gas-phase dissociative electron attachment e⁻ + Si(O)MeF → Si(O)Me⁻ + F
functional: PBE0-D3(BJ)//ωB97X-D3(BJ)
remark: not checked against measurements
thermochemical threshold Eth(0 K): 4.46 eV

the gas-phase dissociative ionization e⁻ + Te(CF3)2 → Te(CF3) + CF3⁺ + 2 e⁻
functional: B2GP-PLYP-D3(BJ)//ωB97X-D3(BJ)
remark: not checked against measurements
thermochemical threshold Eth(0 K): 11.14 eV

Pt⁻ production from gas-phase PtBr by electron attachment with Br atom loss
functional: ωB97M-V//ωB97X-D3(BJ)
remark: not checked against measurements; unsure, as CCSD(T) disagrees; includes a large, rough spin-orbit shift
thermochemical threshold Eth(0 K): 1.15 eV

gas-phase electron-impact dissociative ionization e + SiCl3(O2CH) → SiCl2(O2CH)⁺ + Cl + 2e
functional: ωB97M-V//ωB97X-D3(BJ)
remark: not checked against measurements
thermochemical threshold Eth(0 K): 11.39 eV

dissociative ionization of gaseous SFCl into SF + Cl⁺ + 2 e⁻ by electron impact
functional: B2GP-PLYP-D3(BJ)//ωB97X-D3(BJ)
remark: not checked against measurements
thermochemical threshold Eth(0 K): 15.55 eV

the gas-phase ion-pair formation e⁻ + InCl2(StBu) → InCl(StBu)⁺ + Cl⁻ + e⁻
functional: r2SCAN-D4//ωB97X-D3(BJ)
remark: not checked against measurements
thermochemical threshold Eth(0 K): 7.29 eV

gas-phase ion-pair formation e⁻ + HfCl4(OMe2) → HfCl3(OMe2)⁺ + Cl⁻ + e⁻
functional: ωB97M-V//ωB97X-D3(BJ)
remark: not checked against measurements
thermochemical threshold Eth(0 K): 7.12 eV

dissociative electron capture by gaseous HfHF to give HfF + H⁻
functional: CCSD(T)//ωB97X-D3(BJ)
remark: not checked against measurements
thermochemical threshold Eth(0 K): 1.91 eV

gas-phase dissociative ionization e⁻ + WCp(CO)(NO) → WCp(CO) + NO⁺ + 2 e⁻
functional: r2SCAN-D4//ωB97X-D3(BJ)
remark: not checked against measurements; a ground state's spin is unsure
thermochemical threshold Eth(0 K): 13.86 eV

gas-phase dissociative ionization e⁻ + AlH(OtBu) → Al(OtBu) + H⁺ + 2 e⁻
functional: r2SCAN-D4//ωB97X-D3(BJ)
remark: not checked against measurements
thermochemical threshold Eth(0 K): 15.26 eV

the gas-phase dissociative ionization e⁻ + XeF3 → XeF2⁺ + F + 2 e⁻
functional: PBE0-D3(BJ)//ωB97X-D3(BJ)
remark: not checked against measurements
thermochemical threshold Eth(0 K): 12.48 eV

gas-phase dissociative ionization e⁻ + ZrCp2Cl2 → ZrCpCl2 + Cp⁺ + 2 e⁻
functional: PBE0-D3(BJ)//ωB97X-D3(BJ)
remark: not checked against measurements
thermochemical threshold Eth(0 K): 11.91 eV

CHF2OCH2⁻ + H dissociation channel of electron attachment to an isolated CHF2OCH3 molecule, parent molecule: difluoromethyl methyl ether
functional: CCSD(T)//ωB97X-D3(BJ)
remark: not checked against measurements
thermochemical threshold Eth(0 K): 3.46 eV

gas-phase dissociative ionization e⁻ + WO2(NEtMe)2 → WO(NEtMe)2 + O⁺ + 2 e⁻
functional: B2GP-PLYP-D3(BJ)//ωB97X-D3(BJ)
remark: not checked against measurements
thermochemical threshold Eth(0 K): 20.95 eV

gas-phase dissociative ionization e⁻ + Al(NEtMe)3 → Al(NEtMe)2 + NEtMe⁺ (rearranged) + 2 e⁻
functional: ωB97M-V//ωB97X-D3(BJ)
remark: not checked against measurements
thermochemical threshold Eth(0 K): 9.23 eV

gas-phase dissociative electron attachment e⁻ + Hf(NH2)2(NMe2) → Hf(NH2)(NMe2) + NH2⁻
functional: ωB97M-V//ωB97X-D3(BJ)
remark: not checked against measurements
thermochemical threshold Eth(0 K): 3.58 eV

electron-attachment-induced ligand dissociation of gaseous TiF4(thf) into TiF4⁻ and THF, thf: tetrahydrofuran
functional: B2GP-PLYP-D3(BJ)//ωB97X-D3(BJ)
remark: not checked against measurements
thermochemical threshold Eth(0 K): -0.85 eV

the gas-phase ion-pair formation e⁻ + CuCp(NCMe) → Cu(NCMe)⁺ + Cp⁻ + e⁻, NCMe: acetonitrile
functional: r2SCAN-D4//ωB97X-D3(BJ)
remark: not checked against measurements
thermochemical threshold Eth(0 K): 7.63 eV

gas-phase electron-impact dissociative ionization e + BF3(OH2) → BF2(OH2)⁺ + F + 2e
functional: r2SCAN-D4//ωB97X-D3(BJ)
remark: not checked against measurements
thermochemical threshold Eth(0 K): 13.08 eV

dissociative electron capture by gaseous RuH(PF3) to give Ru(PF3) + H⁻
functional: B2GP-PLYP-D3(BJ)//ωB97X-D3(BJ)
remark: not checked against measurements
thermochemical threshold Eth(0 K): 2.26 eV

dissociative ionization of gaseous SiF3(NH2) into SiF2(NH2) + F⁺ + 2 e⁻ by electron impact
functional: r2SCAN-D4//ωB97X-D3(BJ)
remark: not checked against measurements
thermochemical threshold Eth(0 K): 24.36 eV

gas-phase dissociative electron attachment e⁻ + SiCl3(StBu) → SiCl2(StBu) + Cl⁻
functional: B2GP-PLYP-D3(BJ)//ωB97X-D3(BJ)
remark: not checked against measurements
thermochemical threshold Eth(0 K): 1.03 eV

gas-phase dissociative ionization e⁻ + VCl3(SMe) → VCl2(SMe)⁺ (rearranged) + Cl + 2 e⁻
functional: r2SCAN-D4//ωB97X-D3(BJ)
remark: not checked against measurements
thermochemical threshold Eth(0 K): 11.87 eV

gas-phase dissociative electron attachment e⁻ + HfF4(NHMe2) → HfF4⁻ + HNMe2
functional: B2GP-PLYP-D3(BJ)//ωB97X-D3(BJ)
remark: not checked against measurements
thermochemical threshold Eth(0 K): 0.88 eV

gas-phase dissociative ionization e⁻ + GaMe2(CH2tBu) → GaMe(CH2tBu) + CH3⁺ + 2 e⁻
functional: r2SCAN-D4//ωB97X-D3(BJ)
remark: not checked against measurements
thermochemical threshold Eth(0 K): 13.10 eV

As⁺ production in the gas phase through e⁻ + AsBr → As⁺ + Br + 2e⁻
functional: r2SCAN-D4//ωB97X-D3(BJ)
remark: not checked against measurements; an atom's spin-orbit lowering may be too small
thermochemical threshold Eth(0 K): 12.78 eV

gas-phase dissociative ionization e⁻ + BH2(NEtMe) → BH(NEtMe)⁺ + H + 2 e⁻
functional: PBE0-D3(BJ)//ωB97X-D3(BJ)
remark: not checked against measurements
thermochemical threshold Eth(0 K): 10.64 eV

gas-phase dissociative ionization e⁻ + Sn(NMe2)4 → Sn(NMe2)3 + NMe2⁺ + 2 e⁻
functional: ωB97M-V//ωB97X-D3(BJ)
remark: not checked against measurements; a ground state's spin is unsure; the ion is taken intact, though it has a lower isomer
thermochemical threshold Eth(0 K): 11.24 eV

gas-phase dissociative ionization e⁻ + ZnCl2(SMe2) → ZnCl2⁺ + Me2S + 2 e⁻
functional: B2GP-PLYP-D3(BJ)//ωB97X-D3(BJ)
remark: not checked against measurements
thermochemical threshold Eth(0 K): 12.50 eV

the gas-phase dissociative ionization e⁻ + SiMe3(NEt2) → SiMe2(NEt2) + CH3⁺ + 2 e⁻
functional: ωB97M-V//ωB97X-D3(BJ)
remark: not checked against measurements
thermochemical threshold Eth(0 K): 13.68 eV

the gas-phase ion-pair formation e⁻ + ZrF4(NHMe2) → ZrF4⁻ + HNMe2⁺ + e⁻
functional: r2SCAN-D4//ωB97X-D3(BJ)
remark: not checked against measurements
thermochemical threshold Eth(0 K): 8.48 eV

dissociative (e,2e) reaction of gas-phase CF3CN leading to atomic N and rearranged CF3C⁺, parent molecule: trifluoroacetonitrile
functional: B2GP-PLYP-D3(BJ)//ωB97X-D3(BJ)
remark: this method's mean absolute error is over its lab check's limit
thermochemical threshold Eth(0 K): 17.72 eV